First-principles data

At the r²SCAN level, an extra Cu atom in amorphous Ta75Si25 (relaxed from the largest voids, mean over sites) (remark: a learned potential made the glass) shows a Bader partial charge of copper at the transition state of the lowest-activation-energy hop of -0.85 e, a QTAIM atomic volume of Cu at the saddle point of the hop with the smallest migration barrier of 14.3 Å3, a local magnetic moment of Cu at the transition state of the lowest-barrier jump of 0.0 μ_B and a nearest-neighbour distance of Cu at the saddle point of the lowest-barrier hop of 2.31 Å.